Q: What does DFT (r2SCAN) give for Y₃CuGeS₇ [P6₃]?
A: The zz component of the Ge electric-field-gradient tensor in its principal axis system is -1.87 ×10²¹ V/m², the Ge quadrupolar asymmetry parameter η_Q is 0.00, the size of the Ge NMR quadrupolar coupling C_Q is 8.87 MHz and the highest Ge NQR frequency is 1.48 MHz.

Q: What does hybrid DFT (HSE06) give for KTl₃Co₂Cl₈ [P-3m1]?
A: The calculated direct band gap is 4.55 eV and the calculated E_g^SOC is 4.38 eV.

Task: estimate the r²SCAN+rVV10 result for HfTa₂Se₆ [C2/m].
Answer: zz component of the Hf electric-field-gradient tensor in its principal axis system -11.3 ×10²¹ V/m², Hf quadrupolar asymmetry parameter η_Q 0.77, size of the Hf NMR quadrupolar coupling C_Q 918 MHz, highest Hf NQR frequency 184 MHz, zz component of the Ta electric-field-gradient tensor in its principal axis system -15.3 ×10²¹ V/m² and Ta quadrupolar asymmetry parameter η_Q 0.38

Task: estimate the r²SCAN+rVV10 result for Cu2MnSnTe2Se2 [C2].
Answer: average manganese spin moment with its induced spin polarisation included 5 μB

Task: estimate the r²SCAN+rVV10 result for NaScPuBr₆ [P-31c].
Answer: magnitude of the Sc spin magnetic moment with spin-orbit coupling 0.29 μB, magnitude of the Pu spin magnetic moment with spin-orbit coupling 5.08 μB and net spin magnetic moment including spin–orbit interaction 5.86 μB per formula unit

Task: estimate the r²SCAN+rVV10 result for Ba₃Pd₂Bi₄ [C2/m].
Answer: shear modulus 18.6 GPa, Young's modulus of elasticity 48.9 GPa, Poisson's coefficient ν 0.31, mass density 8.06 g/cm^3, inverse volume compressibility 40.7 GPa and universal elastic anisotropy (A_U) 1.3

Task: estimate the DFT (r2SCAN) result for Y₃Pd₂Si₄ [C2/m].
Answer: average atomic basin volume of yttrium from Bader analysis 15.4 Å^3, average atomic basin volume of palladium from Bader analysis 23.8 Å^3 and average atomic basin volume of silicon from Bader analysis 20.8 Å^3

Q: What does r²SCAN+rVV10 shifted to the HSE06 gap give for KLi₂VS₄ [Ama2]?
A: The a-axis refractive index at 589 nm is 2.34, the refractive index along the b axis at 589 nm is 2.36 and the refractive index at 589 nm for light polarized along c is 2.41.

Q: What does DFT (r2SCAN) give for CaMg₄Ag₅ [P4/mmm]?
A: The reflectivity (450 nm) is 79 %, the reflectivity (550 nm) is 79 %, the reflectivity (633 nm) is 76 % and the reflectivity (650 nm) is 77 %.

Q: What does DFT (r2SCAN) give for IrPt₂Cu [Cmmm]?
A: The partial DOS of Ir 5d states at E_F per eV and Ir atom is 1.07, the partial DOS of Pt 5d states at E_F per eV and Pt atom is 0.59 and the partial DOS of Cu 3d states at E_F per eV and Cu atom is 0.24.

Q: What does DFT (r2SCAN) give for V2FePtN [P4/mmm]?
A: The C11 is 432 GPa, the C12 is 120 GPa, the C13 is 110 GPa, the C33 is 348 GPa, the C44 is 118 GPa and the C66 is 115 GPa.

Task: estimate the r²SCAN+rVV10 result for tetragonal CsPb₂Br₅ [I4/mcm].
Answer: 5p orbital population per Cs atom (occupied states) 6.0, Cs 5p-band center vs. VBM (occupied states) -6.44 eV, 6s orbital population per Pb atom (occupied states) 2.0, Pb 6s-band center vs. VBM (occupied states) -6.32 eV, 6p orbital population per Pb atom (occupied states) 1.4 and 4p orbital population per Br atom (occupied states) 5.5